{"formula": "Pd atom occupying an Ta site in amorphous Ir45Ta55", "case": "averaged over the different sites", "xc": "PBEsol on r²SCAN geometries", "remark": "not checked against measurements; a learned potential made the glass; only 1 site gave a value; sites were chosen for an easy hop of the host's atom", "binding energy to a neighbouring Ta vacancy (positive if they attract) [eV]": -0.36, "barrier to hop into a neighbouring Ta vacancy [eV]": 0.32}
{"formula": "Y atom occupying an Ta site in amorphous Ta50C25N25", "case": "averaged over the different sites", "xc": "r2SCAN meta-GGA", "remark": "not checked against measurements; a learned potential made the glass; only 1 site gave a value; sites were chosen for an easy hop of the host's atom", "binding energy to a neighbouring Ta vacancy (positive if they attract) [eV]": 0.41, "barrier to hop into a neighbouring Ta vacancy [eV]": 1.04, "activation energy of the vacancy hop relative to Ta's own (barrier difference less binding) [eV]": -1.12}
{"formula": "Ge on Ta's site in amorphous Ta40W35Si25", "case": "mean over sites", "xc": "RPBE on r²SCAN geometries", "remark": "not checked against measurements; a learned potential made the glass; only 1 site gave a value; sites were chosen for an easy hop of the host's atom", "binding energy to a neighbouring Ta vacancy (positive if they attract) [eV]": 0.33, "barrier to hop into a neighbouring Ta vacancy [eV]": 0.05, "activation energy of the vacancy hop relative to Ta's own (barrier difference less binding) [eV]": -0.69}